First-principles data

When Lu2NBr3 [C2/m, monoclinic] is calculated with r²SCAN+rVV10, the Br 4p electron count per atom (filled states) is 5.3 and the centroid of the occupied Br 4p PDOS (E_VBM = 0) is -2.70 eV.
When CuMg30AlO32 [P4/mmm, tetragonal] is calculated with r2SCAN, the Cu 3d electron count per atom (filled states) is 9.9, the centroid of the occupied Cu 3d PDOS (E_VBM = 0) is -0.70 eV, the Al 3p electron count per atom (filled states) is 0.7, the centroid of the occupied Al 3p PDOS (E_VBM = 0) is -7.37 eV, the O 2p electron count per atom (filled states) is 5.5 and the centroid of the occupied O 2p PDOS (E_VBM = 0) is -5.52 eV.
When Ba2Pd6SnB [R-3m, rhombohedral] is calculated with r2SCAN, the Ba 5p electron count per atom (filled states) is 6.0, the occupied Ba 5p band centre relative to EF is -13.46 eV, the Pd 4d electron count per atom (filled states) is 9.4, the occupied Pd 4d band centre relative to EF is -2.97 eV, the Sn 5s electron count per atom (filled states) is 1.5 and the occupied Sn 5s band centre relative to EF is -7.89 eV.
When TiNbAuAl [Pmmm] is calculated with r2SCAN, the Al 3p electron count per atom (filled states) is 2.4 and the occupied Al 3p band centre relative to EF is -3.13 eV.
When La3Zn3In2 [Cmcm, orthorhombic] is calculated with r2SCAN, the In 5s electron count per atom (filled states) is 1.3, the occupied In 5s band centre relative to EF is -5.55 eV, the In 5p electron count per atom (filled states) is 2.7 and the occupied In 5p band centre relative to EF is -1.78 eV.
We ran r2SCAN on Ti3GaC [C2/m, monoclinic] and found that its C 2p electron count per atom (filled states) is 3.4 and its occupied C 2p band centre relative to EF is -3.47 eV.
When BaPdMoO6 [P312, trigonal] is calculated with r2SCAN, the Ba 5p electron count per atom (filled states) is 5.9, the centroid of the occupied Ba 5p PDOS (E_VBM = 0) is -10.66 eV, the Pd 4d electron count per atom (filled states) is 7.8, the centroid of the occupied Pd 4d PDOS (E_VBM = 0) is -3.67 eV, the Mo 4d electron count per atom (filled states) is 3.3 and the centroid of the occupied Mo 4d PDOS (E_VBM = 0) is -4.56 eV.
We ran r2SCAN on ScRu5Ga6 [Immm] and found that its Sc 3d electron count per atom (filled states) is 1.9, its occupied Sc 3d band centre relative to EF is -2.56 eV, its Ru 4d electron count per atom (filled states) is 7.5, its occupied Ru 4d band centre relative to EF is -2.27 eV, its Ga 4s electron count per atom (filled states) is 1.0 and its occupied Ga 4s band centre relative to EF is -7.61 eV.